Computed values

DFT-PBEsol predicts that ordered Ge₀.₇Si₀.₃ (R3m) has a lowest optical phonon at the zone centre (negative if imaginary) of 50.29 cm⁻¹.

rSCAN predicts that AsKNaRb (P6₃mc) (at the lattice parameters of RbKNaSb) has a calculated smallest direct gap of 0.212 eV.

AM05 predicts that HfOSc₂V (P4/mmm) (at the lattice parameters of Sc₂HfNbO) has a calculated band gap of 0.00 eV.

MACE-MPA-0 (machine-learned potential) gives ordered In₁.₅Al₀.₅Se₃ (R3) an elastic constant C44 of 8.13 GPa, a Poisson's ratio (Hill average) of 0.402, a longitudinal speed of sound in a polycrystal of 3.634 km/s, a transverse speed of sound in a polycrystal of 1.470 km/s and an elastic Debye temperature of 169.5 K.

DFT (LDA) gives AgCuHgGeTe4 (I-4) a lowest optical phonon at the zone centre (negative if imaginary) of 30.58 cm⁻¹.

r2SCAN+rVV10 gives S₃Se₂TeTi₃ (P3m1) a lowest optical phonon at the zone centre (negative if imaginary) of 22.41 cm⁻¹.

MACE-MPA-0 (machine-learned potential) gives CoNbP (P-62m) a shear modulus (Hill average) of 114.4 GPa, a Young's modulus (Hill average) of 303.0 GPa, an elastic constant C11 of 416.6 GPa, an elastic constant C12 of 188.9 GPa, an elastic constant C13 of 240.0 GPa and an elastic constant C33 of 422.7 GPa.

DFT-PBEsol predicts that ordered GaP₀.₃₇₅As₀.₅Sb₀.₁₂₅ (Pm) has a shear modulus (Hill average) of 44.27 GPa, a Young's modulus (Hill average) of 110.1 GPa, a Poisson's ratio (Hill average) of 0.244, a Vickers hardness (empirical estimate) of 6.684 GPa, a longitudinal speed of sound in a polycrystal of 5.120 km/s and a transverse speed of sound in a polycrystal of 2.981 km/s.